First-principles data

Within PET-OMat-S (machine-learned potential), W2Ru5Pt (Amm2) (remark: without LO-TO splitting) is found to have a highest phonon wavenumber at q = 0 (without LO–TO splitting) of 247 cm^-1.
Within SevenNet-l3i5 (machine-learned potential), Sc6Zn6In2Sn (C2/m) (remark: without LO-TO splitting) is found to have a highest phonon wavenumber at q = 0 (without LO–TO splitting) of 211 cm^-1.
BaSrAgBi (F-43m) was studied in AM05 (remark: without LO-TO splitting), where its highest phonon wavenumber at q = 0 (without LO–TO splitting) equals 103 cm^-1.
Within PET-OMat-S (machine-learned potential), BaMoSbO6 (P-31c) (remark: without LO-TO splitting) is found to have a highest phonon wavenumber at q = 0 (without LO–TO splitting) of 686 cm^-1.
In3GaN3Sb (Amm2) was studied in MACE-MPA-0 (machine-learned potential) (remark: without LO-TO splitting), where its highest phonon wavenumber at q = 0 (without LO–TO splitting) equals 483 cm^-1.
CuGa2SbS2 (I-4m2) was studied in PBEsol (remark: without LO-TO splitting), where its highest phonon wavenumber at q = 0 (without LO–TO splitting) equals 317 cm^-1.
Within PBEsol, PdTe (Fm-3m) (remark: without LO-TO splitting) is found to have a highest phonon wavenumber at q = 0 (without LO–TO splitting) of 146 cm^-1.
CdHgZnTe3 (P3m1) was studied in PBEsol (remark: without LO-TO splitting), where its highest phonon wavenumber at q = 0 (without LO–TO splitting) equals 178 cm^-1.
Within HSE06, Ti3SiC (Cmcm) (remark: without LO-TO splitting) is found to have a highest phonon wavenumber at q = 0 (without LO–TO splitting) of 652 cm^-1.
Co2Ag2Cu3 (R3m) was studied in PET-OMat-S (machine-learned potential) (remark: without LO-TO splitting), where its highest phonon wavenumber at q = 0 (without LO–TO splitting) equals 256 cm^-1.
Within PET-OMat-S (machine-learned potential), V5Ga4 (I4/mmm) (remark: without LO-TO splitting) is found to have a highest phonon wavenumber at q = 0 (without LO–TO splitting) of 311 cm^-1.
Within PET-OMat-S (machine-learned potential), Zr2Ti2Hg (Cmmm) (remark: without LO-TO splitting) is found to have a highest phonon wavenumber at q = 0 (without LO–TO splitting) of 218 cm^-1.
ordered HgS0.6Se0.4 (Cm) was studied in SevenNet-0 (machine-learned potential) (remark: without LO-TO splitting), where its highest phonon wavenumber at q = 0 (without LO–TO splitting) equals 256 cm^-1.
Zn2Hf7O16 (R-3) was studied in SevenNet-0 (machine-learned potential) (remark: without LO-TO splitting), where its highest phonon wavenumber at q = 0 (without LO–TO splitting) equals 762 cm^-1.
Within r²SCAN, Co2Ag (I4/mmm) (remark: doubtful: it relaxed to a cell whose proportions differ from the given one's by over 8%; without LO-TO splitting) is found to have a highest phonon wavenumber at q = 0 (without LO–TO splitting) of 270 cm^-1.
Within HSE06, MgZrAg (P4/nmm) (remark: without LO-TO splitting) is found to have a highest phonon wavenumber at q = 0 (without LO–TO splitting) of 236 cm^-1.
MnWB (P4/mbm) was studied in PBEsol (remark: without LO-TO splitting), where its highest phonon wavenumber at q = 0 (without LO–TO splitting) equals 723 cm^-1.
Ti5Nb4Ir (P4/mmm) was studied in PET-OMAD-S (machine-learned potential) (remark: without LO-TO splitting), where its highest phonon wavenumber at q = 0 (without LO–TO splitting) equals 282 cm^-1.
Ga2Al3N4P (I-4m2) was studied in PET-OMAD-S (machine-learned potential) (remark: without LO-TO splitting), where its highest phonon wavenumber at q = 0 (without LO–TO splitting) equals 726 cm^-1.
Ru3CoNi4 (P4/mmm) was studied in PET-OMat-S (machine-learned potential) (remark: without LO-TO splitting), where its highest phonon wavenumber at q = 0 (without LO–TO splitting) equals 242 cm^-1.
Within Stillinger-Weber (force field), Zn5SeTe4 (I-4) (remark: without LO-TO splitting) is found to have a highest phonon wavenumber at q = 0 (without LO–TO splitting) of 304 cm^-1.
CrMnIrNi (Pmmm) was studied in r²SCAN (remark: not the ground state; doubtful; without LO-TO splitting), where its highest phonon wavenumber at q = 0 (without LO–TO splitting) equals 267 cm^-1.
Within PBEsol, In6NP4As (P3m1) (remark: without LO-TO splitting) is found to have a highest phonon wavenumber at q = 0 (without LO–TO splitting) of 485 cm^-1.
RuPd3Ge4 (Pm) was studied in SevenNet-l3i5 (machine-learned potential) (remark: without LO-TO splitting), where its highest phonon wavenumber at q = 0 (without LO–TO splitting) equals 218 cm^-1.